Calculated properties

Within DD-RSH-CAM, Li in an interstitial position in HfZrO4 [Cmmm, #65] (remark: this charge state isn't settled) is found to have a distance from the Li atom to its nearest neighbour, O (charge -1) of 1.83 Å. Within DD-RSH-CAM, Li on Al's site in YAG (Y3Al5O12) [Ia-3d] (on the 24d site with 4 O neighbours at a mean 1.77 Å) is found to have a distance from the Li atom to its nearest neighbour, O (charge +3) of 1.77 Å, a displacement of the Li atom from the lattice site (charge +3) of 1.48 Å, a distance from the Li atom to its nearest neighbour, O (charge +2) of 1.74 Å, a displacement of the Li atom from the lattice site (charge +2) of 1.23 Å, a distance from the Li atom to its nearest neighbour, O (charge +1) of 1.75 Å and a displacement of the Li atom from the lattice site (charge +1) of 0.75 Å.